Simulation summary

* Ba4Ge2SeS7 in P1, triclinic: DFT-HSE06 (remark: doubtful: it includes the strain energy of another functional's geometry) formation energy -1.62 eV per atom
* CdLi2SiSe2STe in Cm, monoclinic, under biaxial strain of +2.4% in the (001) plane: DFT-PBEsol static dielectric constant 9.6
* Nb2Ta2ZrHf3Ge4 in C2, monoclinic: DFT-r2SCAN density of states within about 0.4 eV of the Fermi level 0.455 states/eV per atom, highest zone-centre vibration of the computed cell 278.3 cm⁻¹, energy of mixing from Zr2TaNbGe2 and Hf2TaNbGe2 in the Immm structure 0.778 meV/atom
* W2NaCs3O8 in P-3m1, trigonal: LC-ωPBE elastic constant C44 7.12 GPa, highest zone-centre vibration of the computed cell 989.4 cm⁻¹, Poisson's ratio (Hill average) 0.315, longitudinal speed of sound in a polycrystal 2.641 km/s, transverse speed of sound in a polycrystal 1.371 km/s, elastic Debye temperature 165.4 K
* InAg2 in Cmcm, orthorhombic: HISS theoretical band gap 0.00 eV
* GaSnSb in P-3m1, -3% uniaxial strain along [1-100]: DFT-r2SCAN theoretical band gap 0.00 eV
* NaCl: DD-RSH-CAM theoretical band gap 8.76 eV; vs lab value: band gap 8.7 eV (single crystal, direct)
* Pb5SSe3Te in R3m, rhombohedral: DFT-HSE06 theoretical smallest direct gap 0.889 eV
* RbCsH4N2 in Pm, monoclinic: DFT-HSE06 theoretical band gap 3.29 eV
* InK3I4 in I4/mmm, tetragonal, +1% uniaxial deformation along [100]: DFT-PBEsol volume 42.4 Å³ per atom
* Pt5W in P-62m, hexagonal: EAM (force field) lowest optical phonon at the zone centre (negative if imaginary) 51.73 cm⁻¹
* CaBaTe2 in R3m, rhombohedral: DFT-HSE06 theoretical band gap 2.32 eV